Calculations on WMoS<sub>4</sub> (No. 187) (P-6m2 ordering, 50% unlike pairs) with LDA (remark: doubtful: it includes the strain energy of another functional's geometry) yield an energy relative to the P-6m2 ordering with 0% unlike pairs of -1.767 meV/atom.
With PBEsol, we obtain for Ta<sub>5</sub>Nb<sub>3</sub>Mn<sub>4</sub>In<sub>4</sub> (No. 107) (pressure: 7.5 GPa) a reflectance (589 nm) of 59.98 %, a refractive index n (λ = 589 nm) of 4.371, an extinction coefficient k at 589 nm of 3.853, a refractive index n (λ = 193 nm) of 1.377 and an extinction coefficient k at 193 nm of 2.837.
Calculations on CdB2O4 (I4/m) (-2.4% uniaxial strain along [001]) with PBEsol yield a directional harmonic mean hole mass ⟨1/m<sub>h</sub>*⟩⁻¹ of 1.443 m_0, an E<sub>strain</sub> of 7.616 meV/atom and a σ (uniaxial, tension positive) of -9.414 GPa.
With HSE06, we obtain for MnFe5Ga6 (Immm) (remark: not the ground state) a magnetic moment of 1.33 Bohr magnetons per atom.
With PBEsol, we obtain for Mn<sub>4</sub>GaAl<sub>3</sub> (No. 47) (ferromagnetic) an electronic density of states near the Fermi level (within about 0.4 eV) of 0.579 states/eV per atom, a spin polarization near E<sub>F</sub> of -37.92 % and a maximum site-projected spin moment of 2.367 Bohr magnetons.
Calculations on Hf<sub>2</sub>O<sub>3</sub> (No. 12) (uniaxial strain ε = +1.5% along [010]) with PBEsol yield an electronic density of states near the Fermi level (within about 0.2 eV) of 0.374 states/eV per atom, an E<sub>strain</sub> of 1.725 meV/atom and a σ (uniaxial, tension positive) of 2.786 GPa.
With HSE06, we obtain for LaY<sub>4</sub>AlO<sub>9</sub> (No. 8) a computed band gap E<sub>g</sub> of 5.22 eV.
With BEEF-vdW, we obtain for Cs<sub>2</sub>SnF<sub>2</sub>I<sub>4</sub> (No. 139) an electron effective mass of 0.54 m_0.